Crystal	Method	Magnitude of the barrier-layer strain εb [%]
Ge/Ge with Al–P pairs at +1% strain	GGA-PBEsol	1.00
AlSb on +0.3%-strained Ge5Sn3 (anion first)	GGA-PBEsol	2.28
InAs/AlGaSb2 (cation first, ε = −1% in AlGaSb2)	GGA-PBEsol	0.219
AlGaAsSb on Ga3InAs4 at +1% strain, cation first	GGA-PBEsol	1.30